First-principles data

1. Ca2Sn3O8 (R-3m), (0001) surface: DFT-r2SCAN E$_{vac}$ − E$_{VBM}$ 4.37 eV
2. HgTe (F-43m), (110) surface: r²SCAN+rVV10 E$_{vac}$ − E$_{VBM}$ 5.02 eV [expt.: HgTe (F-43m): ionisation energy 5.5 eV (photoelectric threshold)]
3. tricalcium aluminate (Ca$_{3}$Al$_{2}$O$_{6}$) (I4/mmm), (001) slab: DFT-r2SCAN E$_{vac}$ − E$_{VBM}$ 4.43 eV
4. In$_{3}$AgAs$_{2}$S$_{2}$(001) surface (P$\bar{4}$m2): r²SCAN+rVV10 E$_{vac}$ − E$_{VBM}$ 5.92 eV
5. SnMgTeO$_{6}$(0001) surface (P$\bar{3}$1c): DFT-r2SCAN E$_{vac}$ − E$_{VBM}$ 8.80 eV
6. Ca2PN3 (Cmce), (010) surface: DFT-r2SCAN E$_{vac}$ − E$_{VBM}$ 2.29 eV
7. Li2CeP2 (P-3m1), (0001) surface: DFT-r2SCAN E$_{vac}$ − E$_{VBM}$ 3.85 eV
8. Hf$_{4}$SrN$_{6}$(130) surface (Cmcm): DFT-r2SCAN E$_{vac}$ − E$_{VBM}$ 3.60 eV
9. In$_{2}$ZnAg$_{2}$S$_{5}$(010) surface (Cm): DFT-r2SCAN E$_{vac}$ − E$_{VBM}$ 5.64 eV
10. Al$_{4}$CdAs$_{4}$Se(11$\bar{2}$0) surface (R3m): r²SCAN+rVV10 E$_{vac}$ − E$_{VBM}$ 5.68 eV
11. ZnMg$_{2}$O$_{3}$(10$\bar{1}$2) surface (P$\bar{3}$m1): r²SCAN+rVV10 E$_{vac}$ − E$_{VBM}$ 5.22 eV
12. InGaTe3 (Cc), (010) surface: DFT-r2SCAN E$_{vac}$ − E$_{VBM}$ 5.20 eV
13. Ba2Sn(AsO4)2 (R-3m), (10-11) surface: DFT-r2SCAN E$_{vac}$ − E$_{VBM}$ 4.88 eV
14. PtAsP(100) surface (P2$_{1}$3): DFT-r2SCAN E$_{vac}$ − E$_{VBM}$ 5.37 eV
15. Ga$_{2}$ZnGeN$_{4}$(102) surface (I$\bar{4}$2m): DFT-r2SCAN E$_{vac}$ − E$_{VBM}$ 5.56 eV
16. W$_{2}$PbO$_{8}$(011) surface (P2/c): DFT-r2SCAN E$_{vac}$ − E$_{VBM}$ 9.09 eV